Simulation summary

InTe, two-dimensional structure / r²SCAN / calculated band gap: 1.6 eV
Al2B2N3P (P-6m2) / rev-vdW-DF2 / calculated band gap: 0.0 eV
Pb4SnSe5 (I4/mmm), +1% biaxial strain in the (001) plane / RPBE / calculated band gap: 0.5 eV
Y2CoAg (P4/mmm, No. 123) / LDA / calculated band gap: 0.0 eV
CoPt3Si8 (R-3m, No. 166) / BLYP / calculated band gap: 0.0 eV
AuIn2Bi2 (I4mm) / PBE+D3(BJ) / calculated band gap: 0.0 eV
HfSn3O8 (P2), on the lattice of HfTi3O8 / optB88-vdW / calculated band gap: 3.2 eV
Cs4PtPd (R-3m, No. 166) / revPBE / calculated band gap: 0.9 eV
Sr2OS (R-3m, No. 166) / PBE0@PBE / calculated band gap: 4.4 eV
Zn4S3Se (P3m1, No. 156) / HSE06@PBE / calculated band gap: 2.7 eV
SnPS3, sheet / PBEsol / calculated band gap: 1.5 eV
V2H (C222, No. 21), -0.8% biaxial strain in the (100) plane / PBE / calculated band gap: 0.0 eV [experiment: unstrained VH0.5 (alloy): band gap 0 eV (a metal, no gap)]